1. 4H-SiC(0001), with one H on each top Si atom, reaction Si-H* + SiH3(NiPr2) → Si-SiH3* + HNiPr2 (ligand exchange on a hydrogen-ended surface), 0.98 nm² cell: rev-vdW-DF2//r²SCAN+rVV10 (remark: not checked against measurements; a lower path may exist; on the hexagonally stacked one of this polytype's two terraces) activation barrier (from the adsorbed state) 1.88 eV, transition-state energy (relative to the separated reactants) 1.44 eV, reverse barrier (from the adsorbed products) 1.52 eV, overall barrier (largest rise from any state to a later one, desorption included) 1.88 eV
2. clean GaAs(111)A-2×2, reaction PH2C(CH3)3(g) → PHC(CH3)3* + H* (dissociative adsorption; PHC(CH3)3 goes to the Ga atom and H to the As atom) at two bonded surface atoms (bare Ga and bare As), 1.66 nm² cell: rev-vdW-DF2//r²SCAN+rVV10 (remark: r2SCAN+rVV10 missed its lab check on barriers) activation barrier (from the adsorbed state) 1.35 eV, transition-state energy (relative to the separated reactants) 0.59 eV, reverse barrier 0.78 eV